Formula, Space group, System, Theory, Remark, Result
4H-SiC, P63mc, "Be(C), k configuration on the C sublattice, M(q = +3) = 1 μ_B, M(q = +2) = 0 μ_B", DFT-r2SCAN, it has rearranged away from the named sites; this method missed its lab check, transition level above valence band (+3/+2) 0.47 eV; transition level below conduction band (+3/+2) 2.13 eV
half-monolayer (2×1) phase of O in triply coordinated sites on Mo(110), -, "Mo atom (in F4Mo; bonded to 4 F, and to 2 O of the surface) of reacted MoF6 (split into F4Mo (on Mo and O) and 2 × F (on Mo)), areal coverage of 0.89 per square nanometer", r2SCAN ΔSCF on r2SCAN+rVV10 geometries, "its lab check passed, but had no case like this; other products may be lower; less sure for a transition metal in a compound", "core-level Mo 3d5/2 binding energy (from the Fermi level, calibrated to one measured line) 230.63 eV; core-level Mo 3d5/2 binding-energy shift (relative to the substrate's own line) 2.73 eV; initial-state part of the Mo 3d5/2 shift (relative to the substrate's own line) 3.18 eV; final-state (screening) part of the Mo 3d5/2 shift (relative to the substrate's own line) -0.45 eV"
ZnInGaO4, R3m, "Li(In), ordered model, q = -2", DFT-PBEsol, "rough, as an atom is too loosely held to be harmonic", on-site force constant of Li (softest direction) 1.3 eV/Å²; on-site force constant of Li (intermediate direction) 2.1 eV/Å²; on-site force constant of Li (stiffest direction) 2.1 eV/Å²
ScAl7N8, Cm, "Ba(Sc), alloy with an ordered atomic arrangement", r2SCAN with HSE06 band edges + a polaron self-interaction correction, this method missed its lab check on levels, zero phonon line (electron capture at charge 0) 3.19 eV; relaxation energy (electron capture at charge 0) 0.74 eV; mean phonon energy (electron capture at charge 0) 66 meV; lower bound on the Huang Rhys factor (electron capture at charge 0) 11.2; classical barrier to nonradiative capture (electron capture at charge 0) 2.03 eV; emission width at 300 K (electron capture at charge 0) 0.56 eV
diamond (C), -, "La(C), defect charge -1, concentration 1e20 cm⁻³, carrier-phonon scattering not included", r2SCAN + T-matrix and Boltzmann transport, this method missed its lab check on dopants that give free carriers, mean phonon-defect scattering rate from the mass change alone (4 THz) 10 ns⁻¹; mean phonon-defect scattering rate from the mass change alone (6 THz) 290 ns⁻¹; mean phonon-defect scattering rate from the mass change alone (8 THz) 620 ns⁻¹; mean phonon-defect scattering rate from the mass change alone (12 THz) 91 ns⁻¹; mean phonon-defect scattering rate from the mass change alone (16 THz) 57 ns⁻¹; mean phonon-defect scattering rate from the mass change alone (24 THz) 76 ns⁻¹
amorphous 2:1:1 indium-gallium-zinc oxide, -, "Zn atom (bonded to 4 O at 1.88 to 1.98 Å), pristine structure from quench run 7", LAK on r2SCAN geometries, such values missed their lab check; a learned potential made the glass, quadrupole coupling C_Q of ⁶⁷Zn 13.5 MHz
Ag, Fm-3m, "adsorbed S* on the (111) facet, step-bound S* with 1 Ag_edge, 1 Ag_terrace and 2 Ag_foot as bonded neighbors, 1 S* per 8.6 Å of close-packed B step (triangular microfacet), unreconstructed vicinal (332), 13.2 Å terraces", DFT-PBEsol, not checked against measurements; on a coarse k-mesh; may be a saddle, energy above its best site at the step 0.32 eV
"e + Mo(CO)4(PH3) → CO + Mo(CO)3(PH3)+ + 2e (dissociative ionization, gas phase)", -, -, B2GP-PLYP-D3(BJ)//ωB97X-D3(BJ), not checked against measurements, thermochemical threshold energy at 0 K 9.43 eV
amorphous oxide of In and Zn in the atomic ratio 1:1, -, "O atom (bonded to 4 In; 2.99 Å from the defect) at an O vacancy holding two H (charge 0; as two H on metals; the missing O was bonded to 4 In; nearest metals In at 2.1 Å, In at 2.1 Å, In at 2.3 Å, In at 2.5 Å and In at 3.5 Å)", DFT-r2SCAN, such values missed their lab check; a learned potential made the glass; includes a lasting rearrangement of the glass, quadrupole coupling C_Q of ¹⁷O 1.70 MHz; field-gradient asymmetry η 0.75
TiN(100) (clean surface), -, "reaction [C5HF6O2]* + Ru(tmm)(CO)3 → [C5HF6O2]Ru(tmm)(CO)2* + CO (Ru(tmm)(CO)3 = tricarbonyl(trimethylenemethane)ruthenium) at a full inhibitor layer of hexafluoroacetylacetone (enol) (bound by Hhfac → C5HO2F6* + ½ H2; 2.8 per nm²), supercell area of 1.78 nm²", optB88-vdW//r2SCAN+rVV10, "not checked against measurements; from a constrained structure, not a true saddle; its electronic state is in doubt", activation barrier (from the adsorbed state) 5.87 eV
gaseous TaCl3(NEtMe), -, name: trichloro(ethylmethylamido)tantalum, ωB97M-V//ωB97X-D3(BJ), not checked against measurements; a ground state's spin is unsure; spin-contaminated, adiabatic electron affinity 1.13 eV; anion vertical detachment energy 1.74 eV
amorphous oxide of Ga and Zn in the atomic ratio 5:1, -, "O atom (neighbours Ga at 1.86 Å (which has 3 O), Ga at 1.88 Å (4 O), Zn at 1.97 Å (4 O); 2.98 Å from the defect) at an O vacancy (charge +1; the missing O was bonded to 2 Ga and 1 Zn; nearest metals Ga at 1.5 Å, Zn at 2.3 Å, Ga at 2.4 Å, Ga at 3.0 Å and Zn at 3.5 Å)", DFT-r2SCAN, a learned potential made the glass; this form is never the stable one in HSE06, net s spin on the atom (in its PAW sphere) 0.006 electrons; net p spin on the atom (in its PAW sphere) 0.039 electrons
gaseous IrMeF, -, name: fluoro(methyl)iridium, r2SCAN-D4//ωB97X-D3(BJ), "not checked against measurements; includes a large, rough spin-orbit shift; a ground state's spin is unsure", adiabatic electron affinity (the anion is rearranged) 2.29 eV
conversion of NH3* + F* to NH2* + HF* on the N termination of ε-TaN(10-11), -, -, rev-vdW-DF2, the saddle has no imaginary mode on a rigid slab; a reactant or product has no intact minimum, N-H distance in the transition state (breaking bond) 1.75 Å; H-F distance in the transition state (forming bond) 0.97 Å; net Bader charge on the adsorbate in the transition state -0.64 e; zero-point correction to the forward barrier -0.08 eV
gaseous GeH(OH)3⁺, -, "doublet, cation of: trihydroxygermane", ωB97X-D3(BJ), -, lowest Hirshfeld spin population on one hydroxo ligand 0.00; highest Hirshfeld spin population on one hydroxo ligand 0.50
gas-phase ion-pair formation e⁻ + SiCl3(NMe2) → SiCl3⁻ + NMe2⁺ + e⁻, -, -, PBE0-D3(BJ)//ωB97X-D3(BJ), "not checked against measurements; a ground state's spin is unsure; the ion is taken intact, though it has a lower isomer", thermochemical threshold energy at 0 K 9.83 eV
β-Si3N4(0001) with surface densities of 6.0 nm⁻² for NH2 and 6.0 nm⁻² for NH, -, "band of the rock of SiH3 bonded to N (mixed with the skeletal bend at Si bonded to four N; the higher in wavenumber of 2 such; one mode per cell) at the reacting site after the step N-H* + SiH3(NiPr2) → N-SiH3* + HNiPr2, simulation cell of 1.5 nm²", DFT-PBEsol, "not checked against measurements; the product may have lower forms; rough, from few k-points", "infrared intensity (per cell, summed over both in-plane directions) 120 km/mol"
Al(CH3)Cl2 adsorbed on Rh(211), -, -, rev-vdW-DF2, "some starts fell apart, so it may be short-lived", zero-point energy change on adsorption 0 eV; net Bader charge on the adsorbate 0.49 e; work function change on adsorption (one adsorbate per 1.07 nm²) -0.08 eV; highest harmonic wavenumber of the adsorbate 2988 cm-1
a regular Si-O bond near the interface of amorphous ZrO2 on amorphous SiO2, -, "1.4 Å into the amorphous SiO2 from interface 1, total charge 0, reaction: Si-O + H2 → Si-H + H-O", HSE06 + transition-state theory with a kT/h prefactor, one path at one site in one model; not checked against measurements, log10 of the zero-point-corrected forward rate per second (at 125 °C) -38.8; log10 of the zero-point-corrected forward rate per second (at 400 °C) -17.4
"the aqueous conversion of [Ta(SO3)(OH)3(H2O)] (distorted octahedral, singlet, ligand bound by 2 O) to [Ta(SO3)(OH)3(H2O)2] (octahedral, singlet, ligand bound by 1 O)", -, "balanced by liquid water; ligand, in any protonation state: sulfite", ωB97M-V/SMD//B3LYP-D4 with no outer waters, not checked against measurements, standard Gibbs energy change at 25 °C 21.8 kJ/mol
AlN, -, "nitrogen monovacancy (V_N), charge state +1", r2SCAN + T-matrix, not checked against measurements; the defect's scattering is probably a little low; a weak resonance can come from the cell's size; a lower structure may have been missed; this charge state may not be the stable one, resonant phonon-scattering frequency 5.2 THz
"layered hexagonal phase of GaN containing calcium at 8.33% and hafnium at 8.33% of the cation sites, constrained to stay flat", -, "σ = 0, single SQS configuration, Ga40Ca4Hf4N48", DFT-r2SCAN, not checked against measurements, lattice constant a 3.402 Å; lattice constant c 4.702 Å
TaSi2, P6222, -, r2SCAN + defect scattering theory, not checked against measurements; this defect holds the excess only above a site fraction of about 4e-10 at 400 °C, "residual resistivity per at.% of excess Ta (dilute limit, with Ta on Si's site as the compensating defect) 53.3 μΩ cm"
Al diffusion in bulk fcc Cu, -, -, DFT-r2SCAN, this method missed its lab check, energy of the substitutional Al above the most stable state of Al there 0.00 eV; energy of the pair of substitutional Al and a vacancy on Cu sites above the most stable state of Al there 1.13 eV